Calculated properties

## reaction Ir(MeCp)(cod)* → Ir(cyclo[CCH2CH2CHCHCH2CH2CH])(MeCp)* + H* on Ir(111) precovered with 5.0 O per nm², 1.61 nm² cell, cod: 1,5-cyclooctadiene
rev-vdW-DF2 results
C-H separation at the saddle point for the dissociating bond: 1.76 Å
rigid-slab imaginary frequency at the first-order saddle point, given as a positive number: 750 cm-1
total net Bader charge of the adsorbed species in the TS geometry: 0.35 e
E_ZPE(TS) − E_ZPE(IS): -0.21 eV